First-principles data

Compound	Space group	Case	Method	Result
orthorhombic magnesium metagermanate	Pmma, No. 51	-	PET-OMat-S+D3(BJ) (machine-learned potential)	lowest optical phonon frequency at Γ (imaginary shown as negative) -77.60 cm-1
Ba6Bi3IBr2	C2/m	on the lattice of Sr6Bi3IBr2	r2SCAN meta-GGA	lowest optical phonon frequency at Γ (imaginary shown as negative) 42.70 cm-1
Ga2Sb2Te5Se	Cm	-	HSE06+D3(BJ)	lowest optical phonon frequency at Γ (imaginary shown as negative) 18.69 cm-1
rhombohedral Al5N2P2As	R3m, No. 160	-	PET-OMat-S (machine-learned potential)	lowest optical phonon frequency at Γ (imaginary shown as negative) 50.96 cm-1
cubic Ba2LaFeO6	Fm-3m, No. 225	lattice parameters set to Ba2ScFeO6 values	HSE06 hybrid DFT	lowest optical phonon frequency at Γ (imaginary shown as negative) -53.20 cm-1
CO2	P42/mnm	at 2 GPa	PBEsol+D3(BJ)	lowest optical phonon frequency at Γ (imaginary shown as negative) 136.9 cm-1
orthorhombic Zr2Ni2Sn	Cmmm, No. 65	-0.75% (010) biaxial strain	HSE06 hybrid DFT	lowest optical phonon frequency at Γ (imaginary shown as negative) 94.57 cm-1
rhombohedral Ba2LaNbO6	R-3, No. 148	-	r2SCAN meta-GGA	lowest optical phonon frequency at Γ (imaginary shown as negative) 31.12 cm-1; ⟨ε∞⟩ 4.487; mean long-wavelength refractive index 2.118; ne − no -0.025
tetragonal In3BN2P2	P-4m2, No. 115	-	HSE06 hybrid DFT	lowest optical phonon frequency at Γ (imaginary shown as negative) 76.62 cm-1
hexagonal ordered Li3As0.5Sb0.5	P-6m2, No. 187	-	DFT (PBEsol)	lowest optical phonon frequency at Γ (imaginary shown as negative) 66.97 cm-1; ⟨ε∞⟩ 8.020; mean long-wavelength refractive index 2.832
tetragonal La6Sn3O2	I4/mmm, No. 139	-	HSE06 hybrid DFT	lowest optical phonon frequency at Γ (imaginary shown as negative) 42.96 cm-1
GePb2C2Sn	P3m1	-	r2SCAN meta-GGA	lowest optical phonon frequency at Γ (imaginary shown as negative) 33.51 cm-1